DFT results

When a nanosheet of ordered Hf0.5Ti0.5S2 (space group C2/c, monoclinic) (1 layer) is calculated with PET-OMat-S+D3(BJ) (machine-learned potential), the cleavage energy is 0.4 J/m^2.